{"compound": "calcium titanate (CaTiO3)", "space_group": "Pm-3m", "system": "on the lattice of PbTiO3", "observed": "unstrained CaTiO3 (orthorhombic perovskite, Pnma): smallest direct gap 3.5 eV (Gamma-Gamma, approximate)", "method": "HSEsol", "theoretical smallest direct gap [eV]": 3.646}
{"compound": "Sb2SeTe2", "system": "two-dimensional structure", "method": "DFT-LDA", "remark": "doubtful", "theoretical smallest direct gap [eV]": 0.927}